Simulation summary

| Crystal | System | Functional | Remark | Rh–C distance in the transition state, breaking bond [Å] | Imaginary frequency of the transition state (magnitude, rigid slab) [1/cm] | net charge on the adsorbate at the saddle point (Bader partitioning) [e] | E_ZPE(TS) − E_ZPE(IS) [eV] |
|---|---|---|---|---|---|---|---|
| reaction Rh(MeCp)(chd)* → Rh(MeCp)* + chd* on Rh(211) precovered with 11.2 H per nm² | 1.78 nm² cell, chd: 1,3-cyclohexadiene | rev-vdW-DF2 | DFT didn't follow the whole path; an earlier saddle may be higher | 3.22 | 126 | -0.14 | -0.07 |